First-principles data

LiLaS₂ (R3̄m) / SevenNet-l3i5 (machine-learned potential) / single-crystal elastic constant C44 9.21 GPa / isotropic Poisson ratio (VRH) 0.388 / longitudinal acoustic velocity (polycrystalline average) 3.779 km s⁻¹ / S-wave velocity of the polycrystalline material 1.614 km s⁻¹ / θD from elastic constants 190.3 K
W3S5Te (Cm) / rVV10 / theoretical band-gap energy 0.78 eV
Sn₂GeSe₃ (P3m1), under biaxial strain of +0.8% in the (112̄0) plane / SOGGA11 / mean atomic volume 24.2 Å3/atom
Ba₃Sc₄O₉ (R3̄), under biaxial strain of +4.5% in the (112̄0) plane / PET-MAD-S 1.6 (machine-learned potential) / mean atomic volume 15.3 Å3/atom
GeSbF5 (C2/c) / HSE06 / theoretical minimum direct energy gap 3.693 eV
GaAl₅P₅As (Cm), under biaxial strain of -2% in the (001) plane / r²SCAN / lowest ω_opt(Γ) (< 0 if imaginary) 86.97 1/cm / direction-averaged optical dielectric constant 7.786 / static refractive index n(0) averaged over directions 2.790
ordered FeAl₀.₅Ga₁.₅ (C2) / r2SCAN+rVV10 / formation energy per atom -0.02 eV per atom
Ti₂MoAu (Ama2) / r2SCAN+SOC (remark: doubtful: it includes the strain energy of another functional's geometry) / formation energy per atom -0.32 eV per atom
InGaPSb (Pmm2) / r2SCAN+D4 / mean atomic volume 26.8 Å3/atom
BaSrAs2 (P-6m2) / r²SCAN (remark: without LO-TO splitting) / maximum zone-center phonon frequency (no LO-TO splitting) 204 1/cm
Ca₂ScO₃Cl (P4/nmm), keeping the Sr₂ScO₃Cl lattice / HSE06+BSE / n(589 nm) with excitonic effects 1.995
yttrium borate (P2₁/m), keeping the LaBO₃ lattice / BLYP / theoretical band-gap energy 4.21 eV
Pd₄AuSn (C2/m), ε_[001] = +1.5%, uniaxial / r²SCAN / longest Au–X distance (X = first-shell neighbor) 2.950 Å / avg. transverse strain εT -0.564 %
HfPt₂S₃Se₃ (P3m1) / rVV10 / single-crystal elastic constant C33 39.22 GPa / single-crystal elastic constant C44 19.66 GPa / isotropic Poisson ratio (VRH) 0.233
NaPt₂Se₃ (R3̄m) / PET-OMAD-S (machine-learned potential) / compression modulus 34 GPa
BaMgSe₂ (Cmcm), keeping the BaMgS₂ lattice / HSE06 / theoretical minimum direct energy gap 2.682 eV